## LiYS2 (space group I41/amd), +1.6% biaxial strain in the (001) plane
SevenNet-l3i5 (machine-learned potential) results
strain energy per atom: 5.000 meV per atom
average in-plane stress (tensile positive): 2.328 GPa

## RhRu₂ (space group P6̄m2)
vdW-DF3-opt1 results
formation enthalpy: 0.00 eV per atom

## AsGaIn₃PSb₂ (space group Cm)
BEEF-vdW results
lowest q = 0 optical phonon frequency ν_opt (minus sign if imaginary): 35.22 cm^-1

## Br₄Li₂Mg (space group Cmmm)
DFT (r2SCAN) results
remark: without LO-TO splitting
top zone-centre optical mode: 339 cm^-1

## COSn₄ (space group P2/m)
DFT (r2SCAN) results
incompressibility: 36 GPa

## F₈MgY₂ (space group C2/m), ε_[010] = +3%, uniaxial
r²SCAN+D3(BJ)-ATM results
lowest q = 0 optical phonon frequency ν_opt (minus sign if imaginary): 116.4 cm^-1
average electronic part of the relative permittivity: 2.251
mean long-wavelength refractive index: 1.500

## AgCu₂SbTe₄ (space group I4̄2m)
r²SCAN+SOC results
remark: doubtful: it includes the strain energy of another functional's geometry
formation enthalpy: -0.08 eV per atom

## HfO₄Zn₂ (space group Cmmm)
DFT (r2SCAN) results
effective mass of electrons: 0.33 m₀

## AsNaSn (space group P6₃mc)
rev-vdW-DF2 results
elastic stiffness coefficient c33: 34.33 GPa
elastic stiffness coefficient c44: 13.64 GPa
νH: 0.249

## ordered ZnS₀.₅Se₀.₅ (space group P3m1), +1% equibiaxial strain in (0001)
DFT-PBEsol results
remark: without LO-TO splitting
top zone-centre optical mode: 299 cm^-1

## AuCu₃Zn₄ (space group P4/mmm)
PET-OMat-S (machine-learned potential) results
elastic stiffness coefficient c44: 63.22 GPa
νH: 0.387
longitudinal sound velocity vl (polycrystalline): 3.892 km/s
polycrystalline shear wave velocity: 1.674 km/s
elastic Debye temperature θD: 234.7 K

## NaMgP (space group R-3m), on the lattice of NaMgAs
DFT-PBEsol results
calculated VBM–CBM gap: 1.24 eV

## YZrCu2In2 (space group P-6m2)
PET-MAD-S 1.6 (machine-learned potential) results
cell volume per atom: 20.3 Å³ per atom

## AgHg₂InS₂Se₂ (space group Cm)
HISS results
calculated VBM–CBM gap: 0.75 eV

## B2 MnNi (space group Pm3̄m)
PBEsol+DMFT results
max. long-lived d moment (PM state): 3.642 μB
largest instantaneous d-shell moment m_inst: 3.773 μB

## K6O2Se (space group P-31m)
hybrid DFT (HSE06) results
remark: without LO-TO splitting
top zone-centre optical mode: 298 cm^-1

## CrPt₄V (space group Pmmm), ε_[010] = +1.5%, uniaxial
PBEsol+DMFT results
max. long-lived d moment (PM state): 2.689 μB
largest instantaneous d-shell moment m_inst: 3.210 μB

## AuCuPt₂ (space group P4mm)
r²SCAN-L results
formation enthalpy: -0.05 eV per atom

## Al₃GaIn₄P₈ (space group I4̄m2)
DFT-PBEsol results
elastic stiffness coefficient c13: 58.95 GPa
elastic stiffness coefficient c33: 108.8 GPa
elastic stiffness coefficient c44: 50.30 GPa
νH: 0.283
estimated Vickers hardness (empirical correlation): 5.820 GPa
longitudinal sound velocity vl (polycrystalline): 5.706 km/s

## NaAl2S3I (space group Cm)
PET-MAD-S 1.6 (machine-learned potential) results
remark: without LO-TO splitting
top zone-centre optical mode: 485 cm^-1

## LiMgN₃O₆ (space group R3m)
DFT-PBEsol results
effective mass of electrons: 2.81 m₀

## AuLa₂Pt (space group Amm2)
DFT (r2SCAN) results
cell volume per atom: 26.5 Å³ per atom

## sodium bismuth sulfide (space group Pm)
DFT-PBEsol results
incompressibility: 38 GPa

## Sc₂SiTe (space group R3m)
PET-MAD-S 1.6 (machine-learned potential) results
lowest q = 0 optical phonon frequency ν_opt (minus sign if imaginary): 130.5 cm^-1

## TlHCl (space group I4/mmm)
WC results
directional harmonic mean hole mass ⟨1/mh*⟩⁻¹: 0.780 m₀
elastic stiffness coefficient c11: 17.12 GPa
elastic stiffness coefficient c12: 11.52 GPa
elastic stiffness coefficient c13: -1.85 GPa
elastic stiffness coefficient c33: 4.49 GPa

## BrGaS (space group C2/m)
PET-OMat-S+D3(BJ) (machine-learned potential) results
formation enthalpy: -0.91 eV per atom

## V2Pd8NiRu (space group C2/m), +2.4% uniaxial strain along [010]
PET-OMat-S (machine-learned potential) results
strain energy per atom: 4.002 meV per atom
longitudinal stress in uniaxial tension (+) or compression (−): 3.574 GPa

## BaSi4O9 (space group C2)
DFT-PBEsol results
remark: without LO-TO splitting
top zone-centre optical mode: 1007 cm^-1

## silver aluminum sulfide (space group P3m1)
PET-MAD-S 1.6 (machine-learned potential) results
energy per atom referenced to the I4̄2d structure: 71.15 meV per atom

## AlMo₂N₄W (space group P3m1)
DFT-PBEsol results
lowest q = 0 optical phonon frequency ν_opt (minus sign if imaginary): 45.55 cm^-1

## Cd₅SSe₂Te₂ (space group I4mm)
vdW-DF-C09 results
DOS within ~0.2 eV of EF: 0.258 states/eV per atom

## Ag₆AlGa₃La₂ (space group P6̄m2), lattice parameters set to Sr₂Ag₆AlGa₃ values
DFT (r2SCAN) results
lowest q = 0 optical phonon frequency ν_opt (minus sign if imaginary): 47.95 cm^-1